Simulation summary

At the r2SCAN level, tetragonal SrCr₂As₂ (I4/mmm, No. 139) shows an electric field gradient Vzz at Sr of -1.66 ×10²¹ V/m², an EFG asymmetry parameter η at the Sr site of 0.00, an absolute value of eQV_zz/h at the strontium nucleus of 12.3 MHz, a frequency of the uppermost Sr NQR line of 2.05 MHz, an electric field gradient Vzz at Cr of 2.13 ×10²¹ V/m² and an EFG asymmetry parameter η at the Cr site of 0.00.
At the r2SCAN level, tetragonal La₈Mg (I4/mmm, No. 139) shows an electric field gradient Vzz at Mg of 0.25 ×10²¹ V/m², an EFG asymmetry parameter η at the Mg site of 0.00, an absolute value of eQV_zz/h at the magnesium nucleus of 1.19 MHz and a frequency of the uppermost Mg NQR line of 0.358 MHz.